| formula | symmetry | system | method | distance of the nitrogen atom from its nominal lattice position [Å] |
|---|---|---|---|---|
| aluminium arsenide | - | N_As, neutral | r2SCAN meta-GGA | 0.00 |
| rutile germanium(IV) oxide | P42/mnm | N_O, charge -1 | r2SCAN meta-GGA | 0.00 |
| C | Fd-3m | N on C's site, neutral, 1 unpaired electron | r2SCAN meta-GGA | 0.23 |